DFT results

crystal & space group & method & remark & result \\
\hline
GeV2Se5 & P-1 & r²SCAN+rVV10 & - & maximum magnetic moment on an individual atom 1.92 μB; J$_{s}$ 0.27 T; magnitude of the spin polarisation P at the Fermi energy 99 %; E(lowest non-FM order) − E(FM) 10 meV per magnetic atom \\
Mn4 Si3 & #63 & r2SCAN & the magnetic order is undecided & maximum magnetic moment on an individual atom 3.28 μB; J$_{s}$ 0.17 T; magnitude of the spin polarisation P at the Fermi energy 49 % \\
Fe2 S2 Se1 & #9 & r²SCAN+rVV10 & - & maximum magnetic moment on an individual atom 3.37 μB; J$_{s}$ 0.00 T; E(lowest non-FM order) − E(FM) -500 meV per magnetic atom \\
Ag1 Cu1 F12 K4 Si1 & #109 & r²SCAN+U+rVV10 & - & maximum magnetic moment on an individual atom 0.83 μB; J$_{s}$ 0.00 T; E(lowest non-FM order) − E(FM) -34 meV per magnetic atom \\
Fe1 In1 Mg3 N4 & #20 & r2SCAN & - & maximum magnetic moment on an individual atom 3.65 μB; J$_{s}$ 0.00 T; E(lowest non-FM order) − E(FM) -46 meV per magnetic atom \\
Fe6 Ga5 Nb1 & #65 & BEEF-vdW & - & maximum magnetic moment on an individual atom 1.77 μB; J$_{s}$ 0.00 T; magnitude of the spin polarisation P at the Fermi energy 0.00 % \\
Sc2TiAl & Cmcm & r2SCAN & the magnetic order is undecided & maximum magnetic moment on an individual atom 1.12 μB; J$_{s}$ 0.30 T; magnitude of the spin polarisation P at the Fermi energy 24 %; E(lowest non-FM order) − E(FM) 1 meV per magnetic atom \\
In1 O3 V1 & #73 & r²SCAN+U & - & maximum magnetic moment on an individual atom 1.56 μB; J$_{s}$ 0.00 T; E(lowest non-FM order) − E(FM) -1 meV per magnetic atom \\
Co1 Si2 Y4 & #12 & r2SCAN & - & maximum magnetic moment on an individual atom 1.20 μB; J$_{s}$ 0.00 T; magnitude of the spin polarisation P at the Fermi energy 0.00 %; E(lowest non-FM order) − E(FM) -30 meV per magnetic atom \\
Gd2 Hf1 O5 & #63 & r2SCAN & - & maximum magnetic moment on an individual atom 6.83 μB; J$_{s}$ 0.00 T; E(lowest non-FM order) − E(FM) -4 meV per magnetic atom \\
La2 Ni1 S6 Sn1 & #31 & r²SCAN+rVV10 & - & maximum magnetic moment on an individual atom 1.41 μB; J$_{s}$ 0.00 T; E(lowest non-FM order) − E(FM) -2 meV per magnetic atom \\
ScFeP & Pnma & r2SCAN & - & maximum magnetic moment on an individual atom 2.44 μB; J$_{s}$ 0.54 T; magnitude of the spin polarisation P at the Fermi energy 69 %; E(lowest non-FM order) − E(FM) 47 meV per magnetic atom \\
Fe1 Ni2 Re1 & #63 & r2SCAN & - & maximum magnetic moment on an individual atom 2.56 μB; J$_{s}$ 0.00 T; magnitude of the spin polarisation P at the Fermi energy 0.00 %; E(lowest non-FM order) − E(FM) -123 meV per magnetic atom \\
Al2 Ca4 Cu3 Nd4 O16 & #139 & r2SCAN & 4f moments left out & maximum magnetic moment on an individual atom 0.49 μB; J$_{s}$ 0.00 T; E(lowest non-FM order) − E(FM) -57 meV per magnetic atom \\
As1 Co2 Mn1 & #119 & r2SCAN & - & maximum magnetic moment on an individual atom 3.61 μB; J$_{s}$ 1.67 T; magnitude of the spin polarisation P at the Fermi energy 66 %; E(lowest non-FM order) − E(FM) 40 meV per magnetic atom \\
Ga1 Ni1 S4 Sb1 & #10 & r²SCAN+rVV10 & - & maximum magnetic moment on an individual atom 1.41 μB; J$_{s}$ 0.00 T; E(lowest non-FM order) − E(FM) -25 meV per magnetic atom \\
Ga2 O4 Se1 Ti1 & #57 & r²SCAN+U+rVV10 & - & maximum magnetic moment on an individual atom 0.34 μB; J$_{s}$ 0.00 T; magnitude of the spin polarisation P at the Fermi energy 0.00 %; E(lowest non-FM order) − E(FM) -20 meV per magnetic atom \\
Cr1 N2 Th1 & #123 & r2SCAN & - & maximum magnetic moment on an individual atom 2.08 μB; J$_{s}$ 0.00 T; magnitude of the spin polarisation P at the Fermi energy 0.00 %; E(lowest non-FM order) − E(FM) -219.9 meV per magnetic atom \\
Co1 Fe2 Sb3 & #194 & r2SCAN & - & maximum magnetic moment on an individual atom 2.61 μB; J$_{s}$ 0.00 T; magnitude of the spin polarisation P at the Fermi energy 0.00 %; E(lowest non-FM order) − E(FM) -40 meV per magnetic atom \\
Sc6Si & P-3m1 & r2SCAN & the magnetic order is undecided & maximum magnetic moment on an individual atom 0.42 μB; J$_{s}$ 0.07 T; magnitude of the spin polarisation P at the Fermi energy 3 %; E(lowest non-FM order) − E(FM) 0.0 meV per magnetic atom \\
Zn2MnSnO6 & R-3m & r²SCAN+U+rVV10 & the magnetic order is undecided & maximum magnetic moment on an individual atom 3.33 μB; J$_{s}$ 0.34 T; magnitude of the spin polarisation P at the Fermi energy 58 %; E(lowest non-FM order) − E(FM) 2 meV per magnetic atom \\
Co1 Cs1 F6 Ni1 & #74 & r²SCAN+U & - & maximum magnetic moment on an individual atom 3.13 μB; J$_{s}$ 0.17 T; E(lowest non-FM order) − E(FM) -59.6 meV per magnetic atom \\
La1 O2 Zr1 & #115 & r2SCAN & the magnetic order is undecided & maximum magnetic moment on an individual atom 0.06 μB; J$_{s}$ 0.04 T; magnitude of the spin polarisation P at the Fermi energy 63 % \\
Al2 Fe1 Ni3 & #164 & r2SCAN & - & maximum magnetic moment on an individual atom 3.07 μB; J$_{s}$ 0.00 T; magnitude of the spin polarisation P at the Fermi energy 0.00 %; E(lowest non-FM order) − E(FM) -42 meV per magnetic atom \\